* cubic ordered PbSe0.5Te0.5 (Fd-3m, cubic): HSE06 total energy with respect to the Imma-ordered phase -13.62 meV/atom